Task: estimate the DFT-r2SCAN result for CaO₃V (C2/c, no. 15).
Answer: net magnetic moment 0.00 μB/atom